Calculated properties

r2SCAN run on monoclinic NaLaFeWO₆ [P2₁] finished: density of states within about 0.4 eV of the Fermi energy = 0.143 states/eV per atom, near-EF spin polarization = -99.88 %, max. atomic spin moment ms = 3.601 Bohr magnetons
r²SCAN+D3(BJ) run on tetragonal Rh₄Al [I4/m] finished: density of states within about 0.4 eV of the Fermi energy = 0.886 states/eV per atom
HSE06 run on Rb2ZrCl2I4 [C2/m] finished: calculated bandgap energy = 2.9 eV
r2SCAN run on Hf3Zr2C2N3 [I4mm], (110) surface, 6.8 Å film finished: surface energy σ = 1.7 J/m2
r2SCAN run on tetragonal La₄Co₃PdGe₄N₄ [I4̄2m] finished: volume per atom = 16 Å³ per atom
r2SCAN run on rhombohedral Cd₃Zn₂S₂Te₃ [R3m] finished: volume per atom = 29 Å³ per atom
HSE06 run on ZnTa2O6 [P42/mnm], (001) surface, 4.6 Å film finished: calculated bandgap energy = 2.3 eV; vs measured: bulk ZnTa2O6 (Pbcn): band gap 4.36 eV
PBEsol run on Zn2Si2PSb3 [C2] finished: harmonic average of the effective mass of holes over crystal directions = 0.132 m_e, G_Hill = 35.83 GPa, polycrystalline Young's modulus (Hill) = 90.56 GPa, frequency of the highest optical mode at Γ in the computed cell = 428.2 cm-1, Poisson's ratio (Voigt–Reuss–Hill average) = 0.264, polycrystalline longitudinal sound velocity = 4.778 km/s
r2SCAN run on monoclinic Cr₃Rh₄ [C2/m] finished: formation energy from the elements = 0.1 eV atom⁻¹
N12 run on LaRu2AlO6 [Pmn21], Ba substituting for La, 1 in 4 finished: density of states within about 0.4 eV of the Fermi energy = 0.664 states/eV per atom
r²SCAN+D3(BJ) run on trigonal Hf₂Zr₂NbS₁₀ [P3m1] finished: cell parameter a = 3.598 Å, c-axis length = 29.29 Å
r²SCAN+SOC run on Zr5TaSb2 [C2/c], P substituting for Sb, 1 in 8 (remark: doubtful: it includes the strain energy of another functional's geometry) finished: substitution energy E_sub = -0.4 eV
TASK run on In3GaSe4 [Cm] finished: harmonic average of the effective mass of holes over crystal directions = 0.349 m_e
PBEsol run on tetragonal RuRhPt₆ [P4/mmm], neutral ruthenium monovacancy, 32-atom cell, from the pure elements finished: formation energy = 0.6 eV
PBEsol run on Cs2TaBr6 [Fm-3m], neutral Ta vacancy, 36-atom cell finished: density of states within about 0.4 eV of the Fermi energy = 0.540 states/eV per atom
LDA run on ZrGa₂Al₃, thin film exposing the (001) face, about 12 Å thick (on the ordered crystal's own axes), with In for the outermost Al finished: density of states within about 0.2 eV of the Fermi energy = 0.358 states/eV per atom